Calculations on the (10-10) surface plane of HfZr2C3 (space group P-3m1, no. 164) (14.2 Å thick) with r²SCAN+rVV10+SOC yield an average DOS within approximately ±0.2 eV of the Fermi level of 0.337 states/eV per atom. Calculations on Ti2Ru3Al (space group P4/mmm, no. 123) with LDA (VWN) yield an average DOS within approximately ±0.2 eV of the Fermi level of 0.408 states/eV per atom. With rMS-RPBEl, we obtain for the (001) surface plane of Cu2Ge (space group P4/nmm, no. 129) (11.9 Å thick) (remark: doubtful) an average DOS within approximately ±0.2 eV of the Fermi level of 0.392 states/eV per atom. With r²SCAN+SOC, we obtain for Zr2Ag3 (space group I4/mmm, no. 139) an average DOS within approximately ±0.2 eV of the Fermi level of 0.439 states/eV per atom. With PBEsol, we obtain for the (110) surface of Sc5Ag4In (space group P4/mmm) (9.6 Å film) an average DOS within approximately ±0.2 eV of the Fermi level of 1.028 states/eV per atom. Calculations on CoFe2Se4 (space group C2/m, no. 12) with BEEF-vdW yield an average DOS within approximately ±0.2 eV of the Fermi level of 0.751 states/eV per atom, a spin polarization near E_F of -18.57 % and a largest single-site spin moment (m_max) of 1.211 Bohr magnetons. With r²SCAN+SOC, we obtain for the (100) surface of Hf8Si (space group I4/mmm) (18.6 Å film) an average DOS within approximately ±0.2 eV of the Fermi level of 0.911 states/eV per atom. Calculations on the (110) surface plane of rocksalt neptunium monotelluride (4.3 Å thick) with PBEsol yield an average DOS within approximately ±0.2 eV of the Fermi level of 4.066 states/eV per atom, a spin polarization near E_F of 99.83 % and a largest single-site spin moment (m_max) of 4.142 Bohr magnetons. With PBEsol, we obtain for the (110) surface plane of IrNiSi (space group F-43m, no. 216) (3.8 Å thick) an average DOS within approximately ±0.2 eV of the Fermi level of 1.334 states/eV per atom. With PBEsol, we obtain for the (101) surface of Co5Ga4Al (space group P4/mmm) (11.1 Å film) an average DOS within approximately ±0.2 eV of the Fermi level of 0.662 states/eV per atom and a largest single-site spin moment (m_max) of 1.316 Bohr magnetons. With r2SCAN, we obtain for the (100) surface of PdCo2Ge2 (space group P4/mbm) (13.6 Å film) (remark: doubtful) an average DOS within approximately ±0.2 eV of the Fermi level of 0.557 states/eV per atom, a spin polarization near E_F of -7.00 % and a largest single-site spin moment (m_max) of 1.743 Bohr magnetons. With BEEF-vdW, we obtain for the (110) surface of BaCaZn (space group P4/nmm) (8.1 Å film) an average DOS within approximately ±0.2 eV of the Fermi level of 1.072 states/eV per atom.